We ran r²SCAN+rVV10 on the reaction Ru(chd)(CO)3 → Ru(chd)(CO)2* + CO (Ru(chd)(CO)3 = tricarbonyl(1,3-cyclohexadiene)ruthenium) at a full inhibitor layer of (dimethylamino)trimethylsilane (bound by SiMe3(NMe2) + H* → SiC3H9* + C2H7N; 2.8 per nm²) on amorphous SiO₂ with 4.1 OH/nm² (1.45 nm² cell) (remark: not checked against measurements; a product has no bond to the surface, and might desorb; one patch of a glass that a learned potential made; the slab has a lower form) and found that its reaction energy (from the separated reactants to the separated products) is 1.48 eV.

We ran r²SCAN on an In atom (bonded to 5 O and 1 H; to 6 O without the defect; 1.93 Å from the defect) at an O vacancy holding one H (charge -1; as H on metal; the missing O was bonded to 1 In, 1 Ga and 1 Zn; nearest metals Zn at 1.6 Å, In at 2.0 Å, Ga at 2.5 Å, Zn at 3.1 Å and Zn at 3.5 Å) in amorphous InGaZnO4 (cooled at 270 K/ps) (remark: not checked against measurements; a learned potential made the glass; it may ionize in a larger cell; metals trap two of the electrons, and in HSE06 such forms are almost never as stable as charge +1; includes a lasting rearrangement of the glass; without the cell's charged background, about 0.2 eV higher per unit of positive charge; with the core hole its sign may differ) and found that its initial-state In 1s binding-energy shift (relative to its element's mean in the defect-free film) is 0.22 eV and its initial-state In 1s binding-energy shift (relative to the same atom without the defect) is 0.58 eV.